ZnSn4 in Ccce, orthorhombic, (010) slab, 11.8 Å thick layer | DFT-HSE06 | workfunction 3.85 eV
Ba2Ag in I4/mmm, tetragonal, (100) slab, 12.2 Å thick layer | HSEsol+SOC | calculated energy band gap 0.00 eV
Nb2W2Mo in Fmm2, orthorhombic, (110) slab, 7.8 Å thick layer | DFT-r2SCAN | workfunction 4.00 eV
Ti5Au2Al in I4/mmm, tetragonal, (100) slab, 6.0 Å thick layer | DFT-HSE06 (remark: doubtful: it includes the strain energy of another functional's geometry) | E_surf 1.82 J m⁻²
ordered Mg0.125Zn0.875S0.875Te0.125 in P1, triclinic | DFT-HSE06 | calculated widest band gap in the vicinity of the Fermi level 2.063 eV | calculated gap between the highest occupied and lowest unoccupied levels 2.063 eV
Pb2Mg2As2O8ClF in C2 | SevenNet-l3i5 (machine-learned potential) | ΔHf -1.73 eV per atom
ordered Ge0.125Si0.875 in P-4m2, tetragonal, Sn dopant on a Ge site, 1 out of 4 | DFT-HSE06 | calculated widest band gap in the vicinity of the Fermi level 1.030 eV | calculated gap between the highest occupied and lowest unoccupied levels 1.030 eV
Fe2Pd6Cu in Fmmm, orthorhombic | PET-OMat-S (machine-learned potential) | average volume per atom 14.4 Å3/atom